[r²SCAN] CsMoO11N3 (C2, no. 5): CBM effective mass = 21.00 m_e
[r2SCAN+rVV10] Cs2Cd2Po2S (C2/m): CBM effective mass = 0.19 m_e
[r²SCAN] SrCoHf2N4 (Cmcm): CBM effective mass = 1.00 m_e
[r2SCAN+U] NaLuFeO3 (Cmcm): CBM effective mass = 0.69 m_e
[r2SCAN+U] CrVO3 (C2): CBM effective mass = 18.00 m_e
[r2SCAN+rVV10] IrAgI4 (C2/m, no. 12): CBM effective mass = 1.00 m_e
[r2SCAN+rVV10] C4H6N4O4 (P-1): CBM effective mass = 2.50 m_e
[r2SCAN+rVV10] HgBr2·H2O (Cmc21): CBM effective mass = 0.36 m_e
[r2SCAN+U] VPrO3 (P2_1/c, no. 14): CBM effective mass = 26.00 m_e
[r2SCAN+U+rVV10] Ga2MnCl8 (C2/m, no. 12): CBM effective mass = 0.68 m_e
[r²SCAN] SnTiCs2O4 (Pmmn, no. 59): CBM effective mass = 1.10 m_e
[r²SCAN] FrClO4 (P42/nmc): CBM effective mass = 0.51 m_e